Calculations on InSc₃YN₅ (110) (space group I4mm) (6.9 Å thick film) with GGA-PBEsol yield a specific surface energy of 1.1 J/m^2. With PW91, we obtain for fluorite-type Al₂Pt (111) (3.4 Å thick film) (remark: doubtful: it includes the strain energy of another functional's geometry) a specific surface energy of 1.1 J/m^2. Calculations on brookite TiO₂ (010) (4.6 Å thick film) with rigid-ion Morse (force field) yield a specific surface energy of 1.7 J/m^2. Experiment gives TiO2 (brookite, Pbca) a mean surface energy of 1 J/m² (calorimetry). Calculations on ZnCdSb₃I (010) (space group Cc) (10.0 Å thick film) with PET-MAD-S 1.6+D3(BJ) (machine-learned potential) yield a specific surface energy of 0.7 J/m^2. With rSCAN, we obtain for chalcopyrite GaAgS₂ (110) (space group I4̄2d) (8.2 Å thick film) (remark: doubtful: it includes the strain energy of another functional's geometry) a specific surface energy of 0.5 J/m^2. Calculations on ordered Mg₀.₅Zn₀.₅O (112̄0) (space group R3̄m) (7.4 Å thick film) with LDA yield a specific surface energy of 2.1 J/m^2. Calculations on the (010) surface of FeCu4Al5 (space group C2/m) (8.0 Å film) with GGA-PBEsol yield a specific surface energy of 1.6 J/m^2. With PBE+D3, we obtain for ordered Mg₀.₂Cd₀.₂Zn₀.₆Se (112̄0) (space group R3m) (8.2 Å thick film) a specific surface energy of 0.5 J/m^2. Calculations on Fe₂BaP₂ (100) (space group I4/mmm) (7.6 Å thick film) with LDA (remark: doubtful: it includes the strain energy of another functional's geometry) yield a specific surface energy of 2.0 J/m^2. With WC, we obtain for the (0001) surface of GaAlO3 (space group R-3) (4.5 Å film) (remark: doubtful: it includes the strain energy of another functional's geometry) a specific surface energy of 1.3 J/m^2. With rev-vdW-DF2, we obtain for NiCoRuGe₆ (110) (space group Imm2) (6.6 Å thick film) (remark: doubtful: it includes the strain energy of another functional's geometry) a specific surface energy of 0.9 J/m^2. Calculations on delafossite CoPdO₂ (112̄0) (space group R3̄m) (4.2 Å thick film) with GGA-PBE (remark: doubtful: it includes the strain energy of another functional's geometry) yield a specific surface energy of 1.5 J/m^2. Calculations on the (11-20) surface of In2GaAlP4 (space group P3m1) (4.0 Å film) with r2SCAN+SOC (remark: doubtful: it includes the strain energy of another functional's geometry) yield a specific surface energy of 0.6 J/m^2. Calculations on the (110) surface of TiTaRu2 (space group P4/mmm) (6.5 Å film) with GGA-PBE (remark: doubtful: it includes the strain energy of another functional's geometry) yield a specific surface energy of 2.3 J/m^2. With BLYP, we obtain for epsilon-InAu₃ (100) (9.4 Å thick film) (remark: doubtful: it includes the strain energy of another functional's geometry) a specific surface energy of -0.1 J/m^2. Calculations on CuSe₂ (010) (space group Pnnm) (9.3 Å thick film) with r2SCAN+rVV10 (remark: doubtful: it includes the strain energy of another functional's geometry) yield a specific surface energy of 0.4 J/m^2. With GGA-PBE, we obtain for the (11-20) surface of Cd4HgSSe4 (space group R3m) (8.6 Å film) (remark: doubtful: it includes the strain energy of another functional's geometry) a specific surface energy of 0.2 J/m^2. With PET-OMat-S (machine-learned potential), we obtain for ordered W₀.₅Mo₀.₅ (110) (space group Cmme) (5.1 Å thick film) a specific surface energy of 3.0 J/m^2. Calculations on the (100) surface of anti-Ruddlesden-Popper Sr4Sb2O (space group I4/mmm) (12.3 Å film) with MACE-MPA-0 (machine-learned potential) yield a specific surface energy of 0.6 J/m^2. With r²SCAN, we obtain for the (110) surface of cubic BAs (space group F-43m) (8.5 Å film) a specific surface energy of 1.6 J/m^2. With SevenNet-0 (machine-learned potential), we obtain for C40 CrSi₂ (0001) (space group P6₂22) (8.4 Å thick film) a specific surface energy of 1.5 J/m^2. With GGA-PBEsol, we obtain for PdSe₂ (001) (space group Pa3̄) (12.5 Å thick film) (remark: doubtful: it includes the strain energy of another functional's geometry) a specific surface energy of 0.5 J/m^2. Calculations on PtBaSi₃ (100) (space group I4mm) (8.8 Å thick film) with LDA (remark: doubtful: it includes the strain energy of another functional's geometry) yield a specific surface energy of 1.1 J/m^2. With CHGNet 0.3.0 (machine-learned potential), we obtain for TiB (001) (space group Pnma) (6.8 Å thick film) a specific surface energy of 2.1 J/m^2. With r²SCAN, we obtain for B2 RuAl (110) (space group Pm3̄m) (8.5 Å thick film) (remark: doubtful: it includes the strain energy of another functional's geometry) a specific surface energy of 2.4 J/m^2. Calculations on Al₁₂W (001) (space group Im3̄) (3.8 Å thick film) with GGA-PBEsol (remark: doubtful: it includes the strain energy of another functional's geometry) yield a specific surface energy of 1.5 J/m^2. With PET-MAD-S 1.6 (machine-learned potential), we obtain for AlAg (101̄1) (space group R3̄m) (5.1 Å thick film) a specific surface energy of 0.9 J/m^2. With EAM (force field), we obtain for Mo₅W₂ (100) (space group C2/m) (9.4 Å thick film) a specific surface energy of 3.2 J/m^2. Calculations on ordered Sc₀.₅Al₀.₅N (010) (space group C2/m) (4.5 Å thick film) with revPBE (remark: doubtful: it includes the strain energy of another functional's geometry) yield a specific surface energy of 2.9 J/m^2. Calculations on the (110) surface of NiAg3 (space group P4/mmm) (6.0 Å film) with SevenNet-l3i5 (machine-learned potential) yield a specific surface energy of 0.9 J/m^2. With RPBE, we obtain for FeNi (001) (space group Cccm) (6.2 Å thick film) (remark: doubtful: it includes the strain energy of another functional's geometry) a specific surface energy of 2.4 J/m^2. Calculations on ordered PtGe₀.₅Si₀.₅ (010) (space group P2₁/m) (5.5 Å thick film) with GGA-PBEsol yield a specific surface energy of 1.5 J/m^2.